Within LAK on r2SCAN geometries, an O atom (bonded to 2 Ga and 1 Zn; 3.40 Å from the defect) at interstitial H (charge +1; as a hydroxyl; nearest metals Zn at 2.6 Å, Ga at 2.6 Å, Zn at 2.7 Å, In at 2.8 Å and In at 3.2 Å) in amorphous InGaZnO4 generated with a cooling rate of 3 K/ps (remark: such values missed their lab check; a learned potential made the glass; includes a lasting rearrangement of the glass) is found to have a ¹⁷O NMR quadrupolar coupling parameter C_Q of 4.58 MHz.